Computed values

Crystal; Space group; System; Functional; a-axis lattice constant [Å]; Cell length c [Å]; Crystal density [g/cm3]; Average nearest-neighbour interatomic distance [Å]; Distance from nitrogen to the closest atom in its first coordination shell [Å]; Longest N bond length in the first coordination shell [Å]
ZrTiN2; R-3m; under uniaxial strain of -3.6% in the [11-20] direction; DFT-PBE; 3.127; 15.49; 6.488; 2.165; 2.136; 2.273